Calculated properties

compound & method & remark & calculated E_g,ins [eV] \\
\hline
Be0.7Si0.3O1.3/4H-SiC insulator-semiconductor interface & dielectric-dependent PBE0 & a learned potential made the glass & 8.56 \\
Sc0.8Al0.2O1.5/4H-SiC insulator-semiconductor interface & dielectric-dependent PBE0 & a learned potential made the glass & 6.04 \\
Si0.3Zr0.7O2/GaN insulator-semiconductor interface & dielectric-dependent PBE0 & a learned potential made the glass & 6.22 \\
amorphous Nd2O3 on GaN & dielectric-dependent PBE0 & a learned potential made the glass; 4f levels left out & 4.95 \\
Zn0.8B0.2O1.1/GaN insulator-semiconductor interface & dielectric-dependent PBE0 & a learned potential made the glass & 4.20 \\
Ga2Ge2O7/GaN insulator-semiconductor interface & dielectric-dependent PBE0 & a learned potential made the glass & 5.70 \\
amorphous Ga0.7Si0.3O1.65 on 4H-SiC & dielectric-dependent PBE0 & a learned potential made the glass & 6.03 \\
Y0.8In0.2O1.5/4H-SiC insulator-semiconductor interface & dielectric-dependent PBE0 & a learned potential made the glass & 4.84 \\